Calculated properties

* AlGa3N4 (P3m1, #156), -0.8% uniaxial strain along [0001]: PBEsol average volume per atom 11.1 Å3/atom
* Ga6SSe3Te2 (P3m1, #156): SevenNet-0+D3(BJ) (machine-learned potential) average volume per atom 25.6 Å3/atom
* Nb8Cu (I4/mmm): r2SCAN average volume per atom 17.4 Å3/atom
* Cs2F5Mn (P4/mmm, #123): LDA (remark: not the ground state) average volume per atom 19.5 Å3/atom
* PdSnF6 (R-3m): PBEsol average volume per atom 12.9 Å3/atom
* Ti4SiC5 (R3m): r2SCAN+rVV10 average volume per atom 11.8 Å3/atom
* Hg4SeTe4Zn (R3m, #160), -1% uniaxial strain along [0001]: Stillinger-Weber (force field) average volume per atom 31.3 Å3/atom
* CsLaSeTe (R3m, #160): PBEsol average volume per atom 38.2 Å3/atom